First-principles data

A C atom (bonded to 2 H, C and S) of intact adsorbed EtSH on fluorinated wurtzite ZnO(10-10), with 11.9 F per nm² (coverage 0.75 per nm²) was studied in r²SCAN+rVV10 (remark: the surface is metastable, as it has a lower form; a bond of the surface opens), where its bond length d(C-H) equals 1.09 angstrom, its bond distance R(C–C) equals 1.51 angstrom, its bond length d(C-S) equals 1.84 angstrom and its vertical distance above the highest heavy atom of the adsorbate-free surface equals 1.5 angstrom.